Be4CdSnS6 in P2/m was studied in PET-OMat-S (machine-learned potential) (remark: doubtful: it relaxed to a cell whose proportions differ from the given one's by over 8%; without LO-TO splitting), where its highest phonon wavenumber at q = 0 (without LO–TO splitting) equals 476 1/cm.